First-principles data

| formula | symmetry | functional | result |
|---|---|---|---|
| SnGaInY | Pmmm | r²SCAN | Y 4d orbital occupancy per atom 2.3; occupied Y 4d band centre relative to E_F -2.59 eV; In 5s orbital occupancy per atom 1.1; occupied In 5s band centre relative to E_F -5.60 eV; In 5p orbital occupancy per atom 1.9; occupied In 5p band centre relative to E_F -3.58 eV |
| GaCuBa2 | R3m | r²SCAN+rVV10 | Ba 5p orbital occupancy per atom 6.0; occupied Ba 5p band centre relative to E_F -14.19 eV; Cu 3d orbital occupancy per atom 9.8; occupied Cu 3d band centre relative to E_F -3.01 eV; Ga 4s orbital occupancy per atom 1.6; occupied Ga 4s band centre relative to E_F -5.91 eV |
| PtRu3Y2Si4 | P-4m2 | r²SCAN | Si 3p orbital occupancy per atom 2.8; occupied Si 3p band centre relative to E_F -3.93 eV |
| WLa2NaO6 | P21/c | r²SCAN+U | O 2p orbital occupancy per atom 4.9; centre of gravity of the occupied O 2p states with respect to the top of the valence band -4.09 eV |
| SnSc4Te3 | I4/mmm | r²SCAN+rVV10 | Te 5s orbital occupancy per atom 1.7; occupied Te 5s band centre relative to E_F -12.80 eV; Te 5p orbital occupancy per atom 4.7; occupied Te 5p band centre relative to E_F -4.46 eV |
| ReSr3O6 | P21/c | r²SCAN | Re 5d orbital occupancy per atom 4.0; occupied Re 5d band centre relative to E_F -6.28 eV; O 2p orbital occupancy per atom 5.1; occupied O 2p band centre relative to E_F -4.31 eV |
| cobalt pyrophosphate | P21/c | r²SCAN+U | Co 3d orbital occupancy per atom 7.2; centre of gravity of the occupied Co 3d states with respect to the top of the valence band -2.24 eV; P 3p orbital occupancy per atom 1.1; centre of gravity of the occupied P 3p states with respect to the top of the valence band -6.23 eV; O 2p orbital occupancy per atom 5.1; centre of gravity of the occupied O 2p states with respect to the top of the valence band -3.71 eV |
| copper diselenide | C2/m | r²SCAN | Cu 3d orbital occupancy per atom 9.6; occupied Cu 3d band centre relative to E_F -2.80 eV; Se 4p orbital occupancy per atom 4.4; occupied Se 4p band centre relative to E_F -3.78 eV |
| PaCoRbS3 | Cmcm | r²SCAN | Rb 4p orbital occupancy per atom 6.0; occupied Rb 4p band centre relative to E_F -12.08 eV; Co 3d orbital occupancy per atom 7.7; occupied Co 3d band centre relative to E_F -2.46 eV; Pa 6d orbital occupancy per atom 2.8; Pa 5f orbital occupancy per atom 1.8 |
| ordered Hg0.5Cd0.5S | R-3m | r²SCAN+rVV10 | Hg 5d orbital occupancy per atom 9.9; centre of gravity of the occupied Hg 5d states with respect to the top of the valence band -7.11 eV; Cd 4d orbital occupancy per atom 10; centre of gravity of the occupied Cd 4d states with respect to the top of the valence band -7.74 eV; S 3p orbital occupancy per atom 5.1; centre of gravity of the occupied S 3p states with respect to the top of the valence band -2.32 eV |
| In2GeSe4 | C2/m | r²SCAN+rVV10 | Se 4p orbital occupancy per atom 4.5; centre of gravity of the occupied Se 4p states with respect to the top of the valence band -2.88 eV |
| C10H6Cu2N4 | C2/c | r²SCAN+rVV10 | H 1s orbital occupancy per atom 0.7; centre of gravity of the occupied H 1s states with respect to the top of the valence band -6.78 eV |
| ThV2O6(SeO3) | Pbcm | r²SCAN | Se 4p orbital occupancy per atom 2.0; centre of gravity of the occupied Se 4p states with respect to the top of the valence band -4.58 eV; O 2p orbital occupancy per atom 4.7; centre of gravity of the occupied O 2p states with respect to the top of the valence band -2.49 eV |
| Au5AgPd2 | Pbam | r²SCAN | Pd 4d orbital occupancy per atom 9.5; occupied Pd 4d band centre relative to E_F -2.00 eV; Ag 4d orbital occupancy per atom 9.9; occupied Ag 4d band centre relative to E_F -4.33 eV; Au 5d orbital occupancy per atom 9.8; occupied Au 5d band centre relative to E_F -4.08 eV |
| C11H11FO2 | P21 | r²SCAN+rVV10 | F 2p orbital occupancy per atom 5.3; centre of gravity of the occupied F 2p states with respect to the top of the valence band -6.02 eV |
| NiZr3Y3Te2 | P-62m | r²SCAN | Y 4d orbital occupancy per atom 2.3; occupied Y 4d band centre relative to E_F -1.90 eV; Zr 4d orbital occupancy per atom 3.1; occupied Zr 4d band centre relative to E_F -1.39 eV; Ni 3d orbital occupancy per atom 8.7; occupied Ni 3d band centre relative to E_F -2.42 eV |